DFT results

Crystal & System & Functional & Remark & in-plane IR intensity per cell (x + y) [km/mol] \\
\hline
Si(100)-(2×1) with 0.5 ML NH2 and 0.5 ML H (one of each on every dimer, NH2 all on one side of the row) & band of the wag of NH2 bonded to Si (mixed with the Si-N stretch of NH2 bonded to Si; 4 modes per cell) at the reacting site before the step N-H* + MoO2Cl2 → N-MoO2Cl* + HCl, 1.2 nm² cell & PBEsol & not checked against measurements; rough, from few k-points & 860 \\
SiO2 (amorphous, surface OH: 4.1 nm⁻²) & band of the bend of OH bonded to Si (the highest in wavenumber of 3 such; one mode per cell) at the reacting site before the step O-H* + SiH3(NiPr2) → O-SiH3* + HNiPr2, 1.5 nm² cell & PBEsol & not checked against measurements; one small patch, and a learned potential made the glass; rough, from few k-points & 270 \\